Calculated properties

formula & case & theory & remark & anharmonic wavenumber (Morse estimate) [cm-1] \\
\hline
hydroxylated alpha-Al$_2$O$_3$ (0001) carrying 15.3 × 10¹⁴ bridging OH/cm² & band of the O-H stretch of hydrogen-bonded OH bonded to two Al (one mode per cell) at the reacting site before the step O-H* + O-HfCl3* → (O)2HfCl2* + HCl (earlier: HfCl4 binds at O-H and loses Cl as HCl), A$_{cell}$ = 1.4 nm² & r2SCAN+rVV10 & such values missed their lab check in r2SCAN+rVV10; rough for a hydrogen-bonded group & 3402 \\
hydroxylated m-HfO$_2$($\bar{1}$11) with 2.3 terminal and 2.3 bridging OH groups per nm² & band of the O-H stretch of hydrogen-bonded OH bonded to two Hf (one mode per cell) at the reacting site after the step O-H* + HfBr4 → O-HfBr3* + HBr, A$_{cell}$ = 1.3 nm² & r2SCAN+rVV10 & such values missed their lab check in r2SCAN+rVV10; the product may have lower forms; rough for a hydrogen-bonded group & 2749 \\
AlN(0001) with a full mixed monolayer on the first-layer Al atoms (75% OH, 25% H$_2$O) & band of the O-H stretch of weakly hydrogen-bonded OH bonded to Al (the higher in wavenumber of 2 such; one mode per cell), A$_{cell}$ = 1.0 nm² & r2SCAN+rVV10 & the slab has an unscreened polarization field; noisy force constants; rough for a hydrogen-bonded group & 3623 \\
α-cristobalite SiO2(101) with 4.9 single silanols per nm² & band of the O-H stretch of weakly hydrogen-bonded OH bonded to Ga and Si (one mode per cell) at the reacting site after the step O-H* + GaMe3 → O-GaMe2* + CH4, 1.6 nm² cell & r2SCAN+rVV10 & such values missed their lab check in r2SCAN+rVV10; the product may have lower forms; rough for a hydrogen-bonded group & 3377 \\
GaN(0001) with a full mixed monolayer on the first-layer Ga atoms (75% NH$_2$, 25% NH$_3$) & band of the N-H stretch of hydrogen-bonded NH2 bonded to Ga (3 modes per cell), A$_{cell}$ = 1.0 nm² & r2SCAN+rVV10 & the slab has an unscreened polarization field; rough for a hydrogen-bonded group & 3137 \\
β-Si$_3$N$_4$(0001) with NH$_2$ and NH coverages of 6.0 and 6.0 nm⁻² & band of the N-H stretch of hydrogen-bonded NH2 bonded to two Si (the lower in wavenumber of 2 such; one mode per cell) at the reacting site before the step N-MoF5* + N2H4 → N-MoF4(NHNH2)* + HF (earlier: MoF6 binds at N-H and loses F as HF; one surface proton had also moved), A$_{cell}$ = 1.5 nm² & r2SCAN+rVV10 & such values missed their lab check in r2SCAN+rVV10; rough for a hydrogen-bonded group & 2693 \\
Si(100)-2×1 saturated with one NH$_2$ and one H per dimer (NH$_2$ groups aligned on one side of the row) & band of the symmetric N-H stretch of weakly hydrogen-bonded NH2 bonded to Si (one mode per cell) at the reacting site after the step N-H* + MoO2Cl2 → N-MoO2Cl* + HCl, A$_{cell}$ = 1.2 nm² & r2SCAN+rVV10 & the product may have lower forms; rough for a hydrogen-bonded group & 3346 \\